Simulation summary

B2 RuAl, spin-orbit: if heavy
functional: anisotropic Eliashberg theory in r²SCAN
superconducting temperature by anisotropic Eliashberg theory in r2SCAN, with any correction for spin-orbit coupling: 0.3 K

La7Rh5 in C2/m
functional: anisotropic Eliashberg theory in r²SCAN
superconducting temperature by anisotropic Eliashberg theory in r2SCAN, with any correction for spin-orbit coupling: 0.8 K

Sc4RhAl3 in Im-3m, spin-orbit: if heavy
functional: anisotropic Eliashberg theory in r²SCAN
superconducting temperature by anisotropic Eliashberg theory in r2SCAN, with any correction for spin-orbit coupling: 0.0 K

PrAgAl2 in R-3m
functional: anisotropic Eliashberg theory in r²SCAN
superconducting temperature by anisotropic Eliashberg theory in r2SCAN, with any correction for spin-orbit coupling: 2.0 K

SrMg2Zn3 in Cmmm, spin-orbit: if heavy
functional: anisotropic Eliashberg theory in r²SCAN
superconducting temperature by anisotropic Eliashberg theory in r2SCAN, with any correction for spin-orbit coupling: 0.0 K

DyMoC2 in Pnma
functional: anisotropic Eliashberg theory in r²SCAN
superconducting temperature by anisotropic Eliashberg theory in r2SCAN, with any correction for spin-orbit coupling: 2.7 K

Zr6Ti12O in R-3m
functional: anisotropic Eliashberg theory in r²SCAN
superconducting temperature by anisotropic Eliashberg theory in r2SCAN, with any correction for spin-orbit coupling: 3.2 K

Ti2VC3 in Immm
functional: anisotropic Eliashberg theory in r²SCAN
superconducting temperature by anisotropic Eliashberg theory in r2SCAN, with any correction for spin-orbit coupling: 4.9 K

Sc5Se6 in C2/m
functional: anisotropic Eliashberg theory in r²SCAN
superconducting temperature by anisotropic Eliashberg theory in r2SCAN, with any correction for spin-orbit coupling: 0.3 K

ZrNbSi in I4/mmm, spin-orbit: if heavy
functional: anisotropic Eliashberg theory in r²SCAN
superconducting temperature by anisotropic Eliashberg theory in r2SCAN, with any correction for spin-orbit coupling: 0.2 K

Ba7Cu5 in C2/m
functional: anisotropic Eliashberg theory in r²SCAN
superconducting temperature by anisotropic Eliashberg theory in r2SCAN, with any correction for spin-orbit coupling: 0.5 K

Sc3Zr3N4 in C2/m
functional: anisotropic Eliashberg theory in r²SCAN
superconducting temperature by anisotropic Eliashberg theory in r2SCAN, with any correction for spin-orbit coupling: 1.8 K

BaIn2 in Imma, spin-orbit: if heavy
functional: anisotropic Eliashberg theory in r²SCAN
superconducting temperature by anisotropic Eliashberg theory in r2SCAN, with any correction for spin-orbit coupling: 0.0 K

ScRhSi2 in Pnma
functional: anisotropic Eliashberg theory in r²SCAN
superconducting temperature by anisotropic Eliashberg theory in r2SCAN, with any correction for spin-orbit coupling: 0.0 K

Ti6O2N in P-31m
functional: anisotropic Eliashberg theory in r²SCAN
superconducting temperature by anisotropic Eliashberg theory in r2SCAN, with any correction for spin-orbit coupling: 6.5 K

Y2ZrN3 in P-3m1
functional: anisotropic Eliashberg theory in r²SCAN
superconducting temperature by anisotropic Eliashberg theory in r2SCAN, with any correction for spin-orbit coupling: 1.0 K

Sc2O in I41/amd
functional: anisotropic Eliashberg theory in r²SCAN
superconducting temperature by anisotropic Eliashberg theory in r2SCAN, with any correction for spin-orbit coupling: 0.0 K

NaZnGe in Imm2
functional: anisotropic Eliashberg theory in r²SCAN
superconducting temperature by anisotropic Eliashberg theory in r2SCAN, with any correction for spin-orbit coupling: 5.8 K

Nd2Zn2Ga3 in Cmcm, spin-orbit: if heavy
functional: anisotropic Eliashberg theory in r²SCAN
superconducting temperature by anisotropic Eliashberg theory in r2SCAN, with any correction for spin-orbit coupling: 1.7 K

Ti3NbC in C2/m
functional: anisotropic Eliashberg theory in r²SCAN
superconducting temperature by anisotropic Eliashberg theory in r2SCAN, with any correction for spin-orbit coupling: 4.7 K

NbV2C2 in R-3m
functional: anisotropic Eliashberg theory in r²SCAN
superconducting temperature by anisotropic Eliashberg theory in r2SCAN, with any correction for spin-orbit coupling: 0.7 K

Sc3Se4 in Cmmm
functional: anisotropic Eliashberg theory in r²SCAN
superconducting temperature by anisotropic Eliashberg theory in r2SCAN, with any correction for spin-orbit coupling: 0.2 K

MgSc2S3 in P-3m1
functional: anisotropic Eliashberg theory in r²SCAN
superconducting temperature by anisotropic Eliashberg theory in r2SCAN, with any correction for spin-orbit coupling: 3.6 K

Rh2Ag in P-3m1
functional: anisotropic Eliashberg theory in r²SCAN
superconducting temperature by anisotropic Eliashberg theory in r2SCAN, with any correction for spin-orbit coupling: 0.1 K

Ti2GaN MAX phase
functional: anisotropic Eliashberg theory in r²SCAN
superconducting temperature by anisotropic Eliashberg theory in r2SCAN, with any correction for spin-orbit coupling: 0.0 K

CoNiSi4 in R-3m
functional: anisotropic Eliashberg theory in r²SCAN
superconducting temperature by anisotropic Eliashberg theory in r2SCAN, with any correction for spin-orbit coupling: 0.0 K

Y2NiGaGe5 in Amm2
functional: anisotropic Eliashberg theory in r²SCAN
superconducting temperature by anisotropic Eliashberg theory in r2SCAN, with any correction for spin-orbit coupling: 2.7 K

LaPd in Cmcm
functional: anisotropic Eliashberg theory in r²SCAN
superconducting temperature by anisotropic Eliashberg theory in r2SCAN, with any correction for spin-orbit coupling: 0.3 K

MgZr3C2 in P63/mmc
functional: anisotropic Eliashberg theory in r²SCAN
superconducting temperature by anisotropic Eliashberg theory in r2SCAN, with any correction for spin-orbit coupling: 0.0 K

Sc4TiN5 in C2/m, spin-orbit: if heavy
functional: anisotropic Eliashberg theory in r²SCAN
superconducting temperature by anisotropic Eliashberg theory in r2SCAN, with any correction for spin-orbit coupling: 0.6 K

ordered Zr4.5Ti0.5In in P4/mmm
functional: anisotropic Eliashberg theory in r²SCAN
superconducting temperature by anisotropic Eliashberg theory in r2SCAN, with any correction for spin-orbit coupling: 4.0 K

Y3InN in Pm-3m
functional: anisotropic Eliashberg theory in r²SCAN
superconducting temperature by anisotropic Eliashberg theory in r2SCAN, with any correction for spin-orbit coupling: 0.0 K